First-principles data

1. TaV2C2P in P63/mmc: DFT-r2SCAN net magnetization 0.00 μ_B/atom
2. Ta2Ru5AlB2 in P4/mbm, no. 127: DFT-PBE net magnetization 0.00 μ_B/atom
3. Co3PtN in P63/mmc, no. 194: DFT-r2SCAN net magnetization 0.00 μ_B/atom
4. Li6O(CO3)2 in Immm: DFT-r2SCAN net magnetization 0.00 μ_B/atom